Relaxed structures from a DFT study of these cases:
- a 2-atom Re cluster on Rh(111)
- a single Re adatom on Rh(111)
- a 3-atom Re cluster on Rh(111)
- a 4-atom Re cluster on Rh(111)
- a 5-atom Re cluster on Rh(111)
- a 6-atom Re cluster on Rh(111)

They can include metastable forms and reference structures, such as a clean host or a free molecule. Learned potentials proposed many of the starting structures, and made any amorphous part.

A slab (Re4Rh64), relaxed in PBEsol with the first 32 atoms held:
68
Lattice="10.692 0 0 5.346 9.2596 0 0 0 25.047" pbc="T T F"
Rh 1.336 0.772 1.996
Rh 4.01 0.772 1.996
Rh 6.682 0.772 1.996
Rh 9.356 0.772 1.996
Rh 2.673 3.087 1.996
Rh 5.346 3.087 1.996
Rh 8.019 3.087 1.996
Rh 10.692 3.087 1.996
Rh 4.01 5.401 1.996
Rh 6.682 5.401 1.996
Rh 9.356 5.401 1.996
Rh 12.028 5.401 1.996
Rh 5.346 7.716 1.996
Rh 8.019 7.716 1.996
Rh 10.692 7.716 1.996
Rh 13.365 7.716 1.996
Rh 2.673 1.543 4.178
Rh 5.346 1.543 4.178
Rh 8.019 1.543 4.178
Rh 10.692 1.543 4.178
Rh 4.01 3.858 4.178
Rh 6.682 3.858 4.178
Rh 9.356 3.858 4.178
Rh 12.028 3.858 4.178
Rh 5.346 6.173 4.178
Rh 8.019 6.173 4.178
Rh 10.692 6.173 4.178
Rh 13.365 6.173 4.178
Rh 6.682 8.488 4.178
Rh 9.356 8.488 4.178
Rh 12.028 8.488 4.178
Rh 14.702 8.488 4.178
Rh 0.003 0.002 6.334
Rh 2.688 0.007 6.342
Rh 5.342 0.008 6.338
Rh 8.022 0.003 6.327
Rh 1.35 2.324 6.342
Rh 4.007 2.313 6.315
Rh 6.683 2.308 6.31
Rh 9.356 2.325 6.335
Rh 2.678 4.623 6.337
Rh 5.34 4.633 6.31
Rh 8.014 4.626 6.313
Rh 10.685 4.63 6.34
Rh 4.014 6.946 6.327
Rh 6.692 6.94 6.335
Rh 9.352 6.938 6.34
Rh 12.027 6.944 6.326
Rh 5.35 3.089 8.409
Rh 1.335 0.77 8.493
Rh 9.377 0.764 8.489
Rh 8.089 3.052 8.508
Rh 10.72 3.083 8.495
Rh 12.005 5.405 8.488
Rh 6.688 5.479 8.508
Rh 5.35 7.738 8.489
Rh 8.03 7.742 8.495
Rh 10.684 7.694 8.488
Rh 13.362 7.715 8.489
Rh 4.008 0.738 8.571
Rh 6.702 0.675 8.567
Rh 2.644 3.102 8.57
Rh 9.345 5.395 8.611
Rh 3.936 5.466 8.567
Re 6.579 2.248 10.441
Re 5.236 4.574 10.44
Re 4.195 2.423 10.527
Re 7.698 4.445 10.503

A slab (Re4Rh64), relaxed in PBEsol with the first 32 atoms held:
68
Lattice="10.692 0 0 5.346 9.2596 0 0 0 25.047" pbc="T T F"
Rh 1.336 0.772 1.996
Rh 4.01 0.772 1.996
Rh 6.682 0.772 1.996
Rh 9.356 0.772 1.996
Rh 2.673 3.087 1.996
Rh 5.346 3.087 1.996
Rh 8.019 3.087 1.996
Rh 10.692 3.087 1.996
Rh 4.01 5.401 1.996
Rh 6.682 5.401 1.996
Rh 9.356 5.401 1.996
Rh 12.028 5.401 1.996
Rh 5.346 7.716 1.996
Rh 8.019 7.716 1.996
Rh 10.692 7.716 1.996
Rh 13.365 7.716 1.996
Rh 2.673 1.543 4.178
Rh 5.346 1.543 4.178
Rh 8.019 1.543 4.178
Rh 10.692 1.543 4.178
Rh 4.01 3.858 4.178
Rh 6.682 3.858 4.178
Rh 9.356 3.858 4.178
Rh 12.028 3.858 4.178
Rh 5.346 6.173 4.178
Rh 8.019 6.173 4.178
Rh 10.692 6.173 4.178
Rh 13.365 6.173 4.178
Rh 6.682 8.488 4.178
Rh 9.356 8.488 4.178
Rh 12.028 8.488 4.178
Rh 14.702 8.488 4.178
Rh 2.677 0.007 6.34
Rh 5.347 0.018 6.325
Rh 8.018 0.006 6.339
Rh 1.345 2.314 6.34
Rh 4.002 2.311 6.305
Rh 6.691 2.31 6.304
Rh 9.349 2.314 6.339
Rh 2.689 4.621 6.325
Rh 5.346 4.639 6.304
Rh 8.004 4.621 6.325
Rh 10.692 4.627 6.325
Rh 4.014 6.94 6.339
Rh 6.679 6.94 6.339
Rh 9.353 6.946 6.325
Rh 12.032 6.946 6.325
Rh 0.001 0.001 6.351
Rh 5.346 3.087 8.376
Rh 1.331 0.768 8.503
Rh 9.365 0.767 8.503
Rh 10.693 3.086 8.49
Rh 9.374 5.412 8.482
Rh 12.009 5.413 8.482
Rh 5.347 7.727 8.503
Rh 8.019 7.717 8.49
Rh 10.693 7.694 8.482
Rh 13.367 7.717 8.491
Rh 4.007 0.685 8.578
Rh 6.689 0.685 8.576
Rh 2.595 3.128 8.579
Rh 8.096 3.125 8.577
Rh 6.755 5.449 8.576
Rh 3.937 5.45 8.576
Re 4.036 2.331 10.382
Re 6.655 2.33 10.382
Re 5.346 4.599 10.382
Re 5.347 3.088 12.241

A slab (Re4Rh64, net moment 3.7 μB), relaxed in r2SCAN+rVV10 with the first 32 atoms held:
68
Lattice="10.7147 0 0 5.3573 9.2792 0 0 0 25.1" pbc="T T F"
Rh 1.339 0.774 2
Rh 4.019 0.774 2
Rh 6.696 0.774 2
Rh 9.376 0.774 2
Rh 2.679 3.093 2
Rh 5.357 3.093 2
Rh 8.036 3.093 2
Rh 10.715 3.093 2
Rh 4.019 5.412 2
Rh 6.696 5.412 2
Rh 9.376 5.412 2
Rh 12.054 5.412 2
Rh 5.357 7.732 2
Rh 8.036 7.732 2
Rh 10.715 7.732 2
Rh 13.393 7.732 2
Rh 2.679 1.546 4.187
Rh 5.357 1.546 4.187
Rh 8.036 1.546 4.187
Rh 10.715 1.546 4.187
Rh 4.019 3.866 4.187
Rh 6.696 3.866 4.187
Rh 9.376 3.866 4.187
Rh 12.054 3.866 4.187
Rh 5.357 6.186 4.187
Rh 8.036 6.186 4.187
Rh 10.715 6.186 4.187
Rh 13.393 6.186 4.187
Rh 6.696 8.506 4.187
Rh 9.376 8.506 4.187
Rh 12.054 8.506 4.187
Rh 14.733 8.506 4.187
Rh 8.041 0.003 6.342
Rh 4.016 2.319 6.33
Rh 6.698 2.312 6.325
Rh 5.352 4.644 6.325
Rh 8.031 4.637 6.329
Rh 4.023 6.962 6.342
Rh 12.052 6.958 6.346
Rh 0.003 0.002 6.356
Rh 2.692 0.006 6.36
Rh 5.354 0.008 6.352
Rh 1.352 2.328 6.36
Rh 9.377 2.33 6.352
Rh 2.684 4.633 6.352
Rh 10.709 4.639 6.356
Rh 6.706 6.956 6.352
Rh 9.372 6.954 6.356
Rh 5.36 3.095 8.43
Rh 1.339 0.773 8.525
Rh 9.396 0.765 8.516
Rh 8.11 3.049 8.531
Rh 10.742 3.089 8.522
Rh 12.028 5.414 8.517
Rh 6.695 5.499 8.531
Rh 10.703 7.709 8.517
Rh 13.39 7.731 8.518
Rh 5.361 7.754 8.516
Rh 8.046 7.757 8.522
Rh 4.015 0.738 8.593
Rh 6.714 0.673 8.597
Rh 2.646 3.108 8.593
Rh 9.362 5.405 8.648
Rh 3.94 5.477 8.597
Re 6.576 2.24 10.469
Re 7.709 4.451 10.517
Re 5.228 4.575 10.469
Re 4.215 2.434 10.562

A slab (Re4Rh64), relaxed in RPBE with the first 32 atoms held:
68
Lattice="10.9002 0 0 5.4501 9.4399 0 0 0 25.5347" pbc="T T F"
Rh 1.362 0.787 2.035
Rh 4.088 0.787 2.035
Rh 6.812 0.787 2.035
Rh 9.538 0.787 2.035
Rh 2.725 3.147 2.035
Rh 5.45 3.147 2.035
Rh 8.175 3.147 2.035
Rh 10.9 3.147 2.035
Rh 4.088 5.506 2.035
Rh 6.812 5.506 2.035
Rh 9.538 5.506 2.035
Rh 12.262 5.506 2.035
Rh 5.45 7.866 2.035
Rh 8.175 7.866 2.035
Rh 10.9 7.866 2.035
Rh 13.625 7.866 2.035
Rh 2.725 1.573 4.259
Rh 5.45 1.573 4.259
Rh 8.175 1.573 4.259
Rh 10.9 1.573 4.259
Rh 4.088 3.933 4.259
Rh 6.812 3.933 4.259
Rh 9.538 3.933 4.259
Rh 12.262 3.933 4.259
Rh 5.45 6.293 4.259
Rh 8.175 6.293 4.259
Rh 10.9 6.293 4.259
Rh 13.625 6.293 4.259
Rh 6.812 8.653 4.259
Rh 9.538 8.653 4.259
Rh 12.262 8.653 4.259
Rh 14.988 8.653 4.259
Rh 8.177 0.004 6.445
Rh 4.085 2.358 6.432
Rh 6.811 2.353 6.429
Rh 5.444 4.722 6.429
Rh 8.17 4.717 6.431
Rh 4.092 7.079 6.445
Rh 12.261 7.079 6.445
Rh 0.002 0.001 6.452
Rh 2.741 0.007 6.459
Rh 5.447 0.009 6.457
Rh 1.376 2.37 6.459
Rh 9.536 2.372 6.454
Rh 2.731 4.712 6.456
Rh 10.893 4.72 6.458
Rh 6.822 7.072 6.454
Rh 9.535 7.074 6.458
Rh 9.56 0.779 8.646
Rh 5.45 3.146 8.571
Rh 5.455 7.889 8.646
Rh 6.834 0.685 8.75
Rh 1.36 0.785 8.652
Rh 4.083 0.754 8.742
Rh 8.249 3.112 8.677
Rh 10.931 3.143 8.653
Rh 2.695 3.159 8.742
Rh 12.237 5.51 8.65
Rh 4.01 5.575 8.749
Rh 6.82 5.587 8.677
Rh 10.89 7.842 8.65
Rh 8.187 7.895 8.653
Rh 13.621 7.864 8.65
Rh 9.521 5.497 8.796
Re 6.692 2.289 10.631
Re 5.329 4.651 10.631
Re 4.3 2.483 10.736
Re 7.812 4.51 10.704

A slab (Re4Rh64, net moment 3.1 μB), relaxed in r2SCAN+rVV10 with the first 32 atoms held:
68
Lattice="10.7147 0 0 5.3573 9.2792 0 0 0 25.1" pbc="T T F"
Rh 1.339 0.774 2
Rh 4.019 0.774 2
Rh 6.696 0.774 2
Rh 9.376 0.774 2
Rh 2.679 3.093 2
Rh 5.357 3.093 2
Rh 8.036 3.093 2
Rh 10.715 3.093 2
Rh 4.019 5.412 2
Rh 6.696 5.412 2
Rh 9.376 5.412 2
Rh 12.054 5.412 2
Rh 5.357 7.732 2
Rh 8.036 7.732 2
Rh 10.715 7.732 2
Rh 13.393 7.732 2
Rh 2.679 1.546 4.187
Rh 5.357 1.546 4.187
Rh 8.036 1.546 4.187
Rh 10.715 1.546 4.187
Rh 4.019 3.866 4.187
Rh 6.696 3.866 4.187
Rh 9.376 3.866 4.187
Rh 12.054 3.866 4.187
Rh 5.357 6.186 4.187
Rh 8.036 6.186 4.187
Rh 10.715 6.186 4.187
Rh 13.393 6.186 4.187
Rh 6.696 8.506 4.187
Rh 9.376 8.506 4.187
Rh 12.054 8.506 4.187
Rh 14.733 8.506 4.187
Rh 5.357 0.019 6.338
Rh 4.008 2.314 6.317
Rh 6.706 2.314 6.317
Rh 2.695 4.63 6.338
Rh 8.02 4.63 6.338
Rh 10.715 4.636 6.345
Rh 5.357 4.651 6.317
Rh 9.372 6.961 6.345
Rh 12.057 6.961 6.345
Rh 0 0 6.372
Rh 2.68 0.006 6.357
Rh 8.035 0.006 6.357
Rh 1.345 2.318 6.357
Rh 9.369 2.318 6.357
Rh 4.023 6.955 6.357
Rh 6.692 6.955 6.357
Rh 5.357 3.093 8.39
Rh 1.332 0.769 8.531
Rh 9.383 0.769 8.531
Rh 10.715 3.091 8.522
Rh 9.394 5.423 8.512
Rh 12.035 5.423 8.512
Rh 5.357 7.741 8.531
Rh 8.035 7.733 8.522
Rh 10.715 7.711 8.512
Rh 13.395 7.733 8.522
Rh 4.014 0.683 8.606
Rh 6.701 0.683 8.606
Rh 2.599 3.134 8.606
Rh 8.116 3.134 8.606
Rh 3.942 5.461 8.606
Rh 6.772 5.461 8.606
Re 4.045 2.336 10.393
Re 6.669 2.335 10.393
Re 5.357 4.608 10.393
Re 5.357 3.093 12.251

A slab (Re4Rh64), relaxed in RPBE with the first 32 atoms held:
68
Lattice="10.9002 0 0 5.4501 9.4399 0 0 0 25.5347" pbc="T T F"
Rh 1.362 0.787 2.035
Rh 4.088 0.787 2.035
Rh 6.812 0.787 2.035
Rh 9.538 0.787 2.035
Rh 2.725 3.147 2.035
Rh 5.45 3.147 2.035
Rh 8.175 3.147 2.035
Rh 10.9 3.147 2.035
Rh 4.088 5.506 2.035
Rh 6.812 5.506 2.035
Rh 9.538 5.506 2.035
Rh 12.262 5.506 2.035
Rh 5.45 7.866 2.035
Rh 8.175 7.866 2.035
Rh 10.9 7.866 2.035
Rh 13.625 7.866 2.035
Rh 2.725 1.573 4.259
Rh 5.45 1.573 4.259
Rh 8.175 1.573 4.259
Rh 10.9 1.573 4.259
Rh 4.088 3.933 4.259
Rh 6.812 3.933 4.259
Rh 9.538 3.933 4.259
Rh 12.262 3.933 4.259
Rh 5.45 6.293 4.259
Rh 8.175 6.293 4.259
Rh 10.9 6.293 4.259
Rh 13.625 6.293 4.259
Rh 6.812 8.653 4.259
Rh 9.538 8.653 4.259
Rh 12.262 8.653 4.259
Rh 14.988 8.653 4.259
Rh 5.45 0.019 6.443
Rh 4.079 2.355 6.419
Rh 6.821 2.355 6.419
Rh 2.742 4.71 6.442
Rh 5.45 4.73 6.419
Rh 8.159 4.71 6.442
Rh 10.9 4.716 6.444
Rh 9.535 7.082 6.444
Rh 12.266 7.081 6.444
Rh 0 0 6.468
Rh 2.729 0.007 6.459
Rh 8.171 0.007 6.459
Rh 1.371 2.359 6.459
Rh 9.529 2.359 6.459
Rh 4.092 7.073 6.459
Rh 6.808 7.073 6.459
Rh 5.45 3.146 8.527
Rh 9.557 5.518 8.645
Rh 12.243 5.518 8.645
Rh 10.9 7.844 8.645
Rh 1.352 0.78 8.662
Rh 9.548 0.78 8.662
Rh 10.9 3.146 8.654
Rh 5.45 7.879 8.662
Rh 8.175 7.866 8.654
Rh 13.625 7.866 8.654
Rh 4.082 0.698 8.758
Rh 6.818 0.698 8.757
Rh 2.645 3.186 8.757
Rh 8.255 3.186 8.757
Rh 4.013 5.556 8.757
Rh 6.887 5.556 8.757
Re 4.128 2.383 10.564
Re 6.772 2.383 10.564
Re 5.45 4.673 10.563
Re 5.45 3.147 12.452

A slab (Re5Rh64), relaxed in PBEsol with the first 32 atoms held:
69
Lattice="10.692 0 0 5.346 9.2596 0 0 0 25.047" pbc="T T F"
Rh 1.336 0.772 1.996
Rh 4.01 0.772 1.996
Rh 6.682 0.772 1.996
Rh 9.356 0.772 1.996
Rh 2.673 3.087 1.996
Rh 5.346 3.087 1.996
Rh 8.019 3.087 1.996
Rh 10.692 3.087 1.996
Rh 4.01 5.401 1.996
Rh 6.682 5.401 1.996
Rh 9.356 5.401 1.996
Rh 12.028 5.401 1.996
Rh 5.346 7.716 1.996
Rh 8.019 7.716 1.996
Rh 10.692 7.716 1.996
Rh 13.365 7.716 1.996
Rh 2.673 1.543 4.178
Rh 5.346 1.543 4.178
Rh 8.019 1.543 4.178
Rh 10.692 1.543 4.178
Rh 4.01 3.858 4.178
Rh 6.682 3.858 4.178
Rh 9.356 3.858 4.178
Rh 12.028 3.858 4.178
Rh 5.346 6.173 4.178
Rh 8.019 6.173 4.178
Rh 10.692 6.173 4.178
Rh 13.365 6.173 4.178
Rh 6.682 8.488 4.178
Rh 9.356 8.488 4.178
Rh 12.028 8.488 4.178
Rh 14.702 8.488 4.178
Rh 0.006 0.009 6.339
Rh 2.676 0.001 6.317
Rh 5.348 0 6.316
Rh 8.014 0.004 6.333
Rh 1.339 2.313 6.316
Rh 4.01 2.316 6.316
Rh 9.36 2.317 6.338
Rh 5.347 4.624 6.333
Rh 8.024 4.632 6.338
Rh 10.695 4.631 6.346
Rh 13.357 4.622 6.334
Rh 4.014 6.947 6.332
Rh 6.693 6.945 6.339
Rh 9.355 6.947 6.316
Rh 12.018 6.942 6.334
Rh 6.675 2.31 6.352
Rh 4.018 0.776 8.439
Rh 1.262 0.766 8.539
Rh 9.338 0.772 8.498
Rh 8.036 3.096 8.501
Rh 2.664 3.151 8.508
Rh 4.013 5.418 8.489
Rh 6.674 5.386 8.497
Rh 12.037 5.407 8.507
Rh 5.329 7.706 8.487
Rh 7.977 7.655 8.539
Rh 10.743 7.676 8.508
Rh 13.381 7.711 8.489
Rh 6.747 0.798 8.59
Rh 5.401 3.129 8.59
Rh 10.675 3.105 8.593
Rh 9.363 5.377 8.593
Re 2.721 0.028 10.478
Re 5.273 0.037 10.493
Re 1.571 2.248 10.522
Re 4.005 2.233 10.493
Re 9.415 7.181 10.523

A slab (Re5Rh64), relaxed in PBEsol with the first 32 atoms held:
69
Lattice="10.692 0 0 5.346 9.2596 0 0 0 25.047" pbc="T T F"
Rh 1.336 0.772 1.996
Rh 4.01 0.772 1.996
Rh 6.682 0.772 1.996
Rh 9.356 0.772 1.996
Rh 2.673 3.087 1.996
Rh 5.346 3.087 1.996
Rh 8.019 3.087 1.996
Rh 10.692 3.087 1.996
Rh 4.01 5.401 1.996
Rh 6.682 5.401 1.996
Rh 9.356 5.401 1.996
Rh 12.028 5.401 1.996
Rh 5.346 7.716 1.996
Rh 8.019 7.716 1.996
Rh 10.692 7.716 1.996
Rh 13.365 7.716 1.996
Rh 2.673 1.543 4.178
Rh 5.346 1.543 4.178
Rh 8.019 1.543 4.178
Rh 10.692 1.543 4.178
Rh 4.01 3.858 4.178
Rh 6.682 3.858 4.178
Rh 9.356 3.858 4.178
Rh 12.028 3.858 4.178
Rh 5.346 6.173 4.178
Rh 8.019 6.173 4.178
Rh 10.692 6.173 4.178
Rh 13.365 6.173 4.178
Rh 6.682 8.488 4.178
Rh 9.356 8.488 4.178
Rh 12.028 8.488 4.178
Rh 14.702 8.488 4.178
Rh 5.341 0.003 6.274
Rh 1.336 2.315 6.34
Rh 4.016 2.329 6.347
Rh 6.684 2.318 6.32
Rh 5.342 4.636 6.33
Rh 8.025 4.626 6.336
Rh 13.365 4.636 6.338
Rh 4.018 6.94 6.327
Rh 6.675 6.945 6.33
Rh 9.353 6.942 6.32
Rh 12.045 6.939 6.311
Rh 8.01 9.247 6.347
Rh 13.378 9.248 6.311
Rh 16.032 9.257 6.338
Rh 9.346 2.309 6.351
Rh 10.692 4.641 6.351
Rh 6.639 0.789 8.418
Rh 10.655 7.745 8.417
Rh 1.303 0.785 8.496
Rh 3.943 0.81 8.538
Rh 2.645 3.109 8.496
Rh 8.009 3.106 8.504
Rh 10.683 3.091 8.495
Rh 4.028 5.383 8.49
Rh 6.691 5.397 8.486
Rh 9.334 5.4 8.504
Rh 5.372 7.709 8.49
Rh 13.423 7.683 8.491
Rh 9.365 0.786 8.612
Rh 5.325 3.093 8.641
Rh 12.021 5.387 8.612
Rh 8.003 7.731 8.641
Re 7.723 0.044 10.501
Re 11.842 7.179 10.5
Re 5.553 1.294 10.561
Re 9.675 8.433 10.56
Re 11.412 8.844 12.261

A slab (Re5Rh64, net moment 4.7 μB), relaxed in r2SCAN+rVV10 with the first 32 atoms held:
69
Lattice="10.7147 0 0 5.3573 9.2792 0 0 0 25.1" pbc="T T F"
Rh 1.339 0.774 2
Rh 4.019 0.774 2
Rh 6.696 0.774 2
Rh 9.376 0.774 2
Rh 2.679 3.093 2
Rh 5.357 3.093 2
Rh 8.036 3.093 2
Rh 10.715 3.093 2
Rh 4.019 5.412 2
Rh 6.696 5.412 2
Rh 9.376 5.412 2
Rh 12.054 5.412 2
Rh 5.357 7.732 2
Rh 8.036 7.732 2
Rh 10.715 7.732 2
Rh 13.393 7.732 2
Rh 2.679 1.546 4.187
Rh 5.357 1.546 4.187
Rh 8.036 1.546 4.187
Rh 10.715 1.546 4.187
Rh 4.019 3.866 4.187
Rh 6.696 3.866 4.187
Rh 9.376 3.866 4.187
Rh 12.054 3.866 4.187
Rh 5.357 6.186 4.187
Rh 8.036 6.186 4.187
Rh 10.715 6.186 4.187
Rh 13.393 6.186 4.187
Rh 6.696 8.506 4.187
Rh 9.376 8.506 4.187
Rh 12.054 8.506 4.187
Rh 14.733 8.506 4.187
Rh 2.683 0.002 6.328
Rh 5.359 0.001 6.33
Rh 1.34 2.318 6.328
Rh 4.02 2.321 6.329
Rh 9.374 6.96 6.328
Rh 0.006 0.008 6.357
Rh 8.031 0.003 6.35
Rh 6.688 2.314 6.367
Rh 9.378 2.322 6.353
Rh 5.357 4.634 6.35
Rh 8.039 4.641 6.353
Rh 10.719 4.642 6.357
Rh 13.385 4.631 6.352
Rh 4.022 6.962 6.357
Rh 6.707 6.96 6.357
Rh 12.043 6.956 6.352
Rh 4.028 0.779 8.456
Rh 9.357 0.773 8.526
Rh 8.053 3.103 8.529
Rh 2.666 3.157 8.531
Rh 4.019 5.428 8.52
Rh 6.688 5.397 8.526
Rh 12.06 5.416 8.53
Rh 5.341 7.723 8.517
Rh 10.764 7.689 8.531
Rh 13.407 7.726 8.52
Rh 1.264 0.769 8.557
Rh 6.761 0.8 8.617
Rh 5.413 3.136 8.617
Rh 10.694 3.114 8.63
Rh 9.383 5.384 8.63
Rh 7.995 7.669 8.557
Re 2.729 0.029 10.494
Re 5.282 0.041 10.517
Re 1.576 2.248 10.546
Re 4.016 2.233 10.517
Re 9.431 7.2 10.546

A slab (Re5Rh64), relaxed in RPBE with the first 32 atoms held:
69
Lattice="10.9002 0 0 5.4501 9.4399 0 0 0 25.5347" pbc="T T F"
Rh 1.362 0.787 2.035
Rh 4.088 0.787 2.035
Rh 6.812 0.787 2.035
Rh 9.538 0.787 2.035
Rh 2.725 3.147 2.035
Rh 5.45 3.147 2.035
Rh 8.175 3.147 2.035
Rh 10.9 3.147 2.035
Rh 4.088 5.506 2.035
Rh 6.812 5.506 2.035
Rh 9.538 5.506 2.035
Rh 12.262 5.506 2.035
Rh 5.45 7.866 2.035
Rh 8.175 7.866 2.035
Rh 10.9 7.866 2.035
Rh 13.625 7.866 2.035
Rh 2.725 1.573 4.259
Rh 5.45 1.573 4.259
Rh 8.175 1.573 4.259
Rh 10.9 1.573 4.259
Rh 4.088 3.933 4.259
Rh 6.812 3.933 4.259
Rh 9.538 3.933 4.259
Rh 12.262 3.933 4.259
Rh 5.45 6.293 4.259
Rh 8.175 6.293 4.259
Rh 10.9 6.293 4.259
Rh 13.625 6.293 4.259
Rh 6.812 8.653 4.259
Rh 9.538 8.653 4.259
Rh 12.262 8.653 4.259
Rh 14.988 8.653 4.259
Rh 2.729 0.002 6.434
Rh 5.451 -0.001 6.434
Rh 1.364 2.358 6.434
Rh 4.088 2.361 6.434
Rh 9.537 7.082 6.434
Rh 0.008 0.011 6.459
Rh 8.17 0.005 6.451
Rh 6.803 2.354 6.473
Rh 9.542 2.363 6.457
Rh 5.452 4.713 6.451
Rh 8.18 4.722 6.457
Rh 10.902 4.721 6.466
Rh 13.616 4.709 6.452
Rh 4.093 7.083 6.45
Rh 6.826 7.081 6.459
Rh 12.249 7.077 6.453
Rh 4.099 0.793 8.595
Rh 4.09 5.523 8.647
Rh 5.432 7.856 8.646
Rh 13.641 7.86 8.647
Rh 1.283 0.782 8.711
Rh 9.516 0.786 8.66
Rh 2.714 3.214 8.679
Rh 8.196 3.158 8.663
Rh 6.801 5.487 8.661
Rh 12.272 5.512 8.663
Rh 8.131 7.8 8.711
Rh 10.953 7.823 8.679
Rh 6.88 0.813 8.767
Rh 5.506 3.191 8.767
Rh 10.886 3.165 8.775
Rh 9.547 5.485 8.776
Re 2.788 0.037 10.66
Re 5.366 0.048 10.684
Re 1.629 2.276 10.724
Re 4.087 2.264 10.684
Re 9.598 7.353 10.724

A slab (Re5Rh64, net moment 3 μB), relaxed in r2SCAN+rVV10 with the first 32 atoms held:
69
Lattice="10.7147 0 0 5.3573 9.2792 0 0 0 25.1" pbc="T T F"
Rh 1.339 0.774 2
Rh 4.019 0.774 2
Rh 6.696 0.774 2
Rh 9.376 0.774 2
Rh 2.679 3.093 2
Rh 5.357 3.093 2
Rh 8.036 3.093 2
Rh 10.715 3.093 2
Rh 4.019 5.412 2
Rh 6.696 5.412 2
Rh 9.376 5.412 2
Rh 12.054 5.412 2
Rh 5.357 7.732 2
Rh 8.036 7.732 2
Rh 10.715 7.732 2
Rh 13.393 7.732 2
Rh 2.679 1.546 4.187
Rh 5.357 1.546 4.187
Rh 8.036 1.546 4.187
Rh 10.715 1.546 4.187
Rh 4.019 3.866 4.187
Rh 6.696 3.866 4.187
Rh 9.376 3.866 4.187
Rh 12.054 3.866 4.187
Rh 5.357 6.186 4.187
Rh 8.036 6.186 4.187
Rh 10.715 6.186 4.187
Rh 13.393 6.186 4.187
Rh 6.696 8.506 4.187
Rh 9.376 8.506 4.187
Rh 12.054 8.506 4.187
Rh 14.733 8.506 4.187
Rh 5.353 0.003 6.283
Rh 6.699 2.324 6.332
Rh 5.355 4.647 6.349
Rh 4.029 6.953 6.347
Rh 6.689 6.958 6.349
Rh 9.372 6.955 6.332
Rh 12.071 6.952 6.323
Rh 13.408 9.267 6.323
Rh 1.34 2.319 6.361
Rh 4.026 2.335 6.361
Rh 9.366 2.314 6.368
Rh 8.042 4.636 6.36
Rh 13.395 4.645 6.353
Rh 10.715 4.651 6.368
Rh 8.026 9.264 6.361
Rh 16.067 9.275 6.354
Rh 6.648 0.79 8.435
Rh 10.675 7.767 8.434
Rh 1.304 0.786 8.525
Rh 2.65 3.117 8.525
Rh 8.024 3.111 8.529
Rh 10.704 3.099 8.523
Rh 4.034 5.394 8.52
Rh 6.703 5.409 8.52
Rh 9.353 5.414 8.529
Rh 5.381 7.728 8.52
Rh 13.45 7.7 8.503
Rh 3.949 0.813 8.551
Rh 9.383 0.787 8.65
Rh 12.046 5.399 8.65
Rh 5.333 3.101 8.684
Rh 8.017 7.75 8.684
Re 7.735 0.045 10.519
Re 11.865 7.197 10.519
Re 5.564 1.294 10.581
Re 9.697 8.453 10.581
Re 11.438 8.861 12.279

A slab (Re5Rh64), relaxed in RPBE with the first 32 atoms held:
69
Lattice="10.9002 0 0 5.4501 9.4399 0 0 0 25.5347" pbc="T T F"
Rh 1.362 0.787 2.035
Rh 4.088 0.787 2.035
Rh 6.812 0.787 2.035
Rh 9.538 0.787 2.035
Rh 2.725 3.147 2.035
Rh 5.45 3.147 2.035
Rh 8.175 3.147 2.035
Rh 10.9 3.147 2.035
Rh 4.088 5.506 2.035
Rh 6.812 5.506 2.035
Rh 9.538 5.506 2.035
Rh 12.262 5.506 2.035
Rh 5.45 7.866 2.035
Rh 8.175 7.866 2.035
Rh 10.9 7.866 2.035
Rh 13.625 7.866 2.035
Rh 2.725 1.573 4.259
Rh 5.45 1.573 4.259
Rh 8.175 1.573 4.259
Rh 10.9 1.573 4.259
Rh 4.088 3.933 4.259
Rh 6.812 3.933 4.259
Rh 9.538 3.933 4.259
Rh 12.262 3.933 4.259
Rh 5.45 6.293 4.259
Rh 8.175 6.293 4.259
Rh 10.9 6.293 4.259
Rh 13.625 6.293 4.259
Rh 6.812 8.653 4.259
Rh 9.538 8.653 4.259
Rh 12.262 8.653 4.259
Rh 14.988 8.653 4.259
Rh 5.446 0.002 6.389
Rh 6.814 2.362 6.437
Rh 5.446 4.726 6.449
Rh 4.095 7.075 6.446
Rh 6.805 7.08 6.449
Rh 9.536 7.078 6.437
Rh 12.28 7.074 6.43
Rh 13.639 9.427 6.429
Rh 1.363 2.36 6.458
Rh 4.095 2.374 6.468
Rh 9.528 2.353 6.469
Rh 8.181 4.717 6.453
Rh 10.902 4.732 6.469
Rh 13.625 4.727 6.456
Rh 8.167 9.426 6.467
Rh 16.344 9.437 6.456
Rh 6.764 0.809 8.579
Rh 6.821 5.502 8.648
Rh 10.856 7.897 8.58
Rh 1.322 0.801 8.657
Rh 4.015 0.829 8.708
Rh 2.692 3.174 8.657
Rh 8.165 3.169 8.66
Rh 10.89 3.153 8.656
Rh 4.107 5.485 8.65
Rh 9.513 5.504 8.66
Rh 13.685 7.832 8.659
Rh 5.478 7.86 8.65
Rh 9.54 0.798 8.796
Rh 5.425 3.149 8.83
Rh 12.254 5.499 8.797
Rh 8.161 7.887 8.83
Re 7.853 0.042 10.695
Re 12.066 7.338 10.695
Re 5.664 1.302 10.758
Re 9.88 8.603 10.759
Re 11.635 9.016 12.486
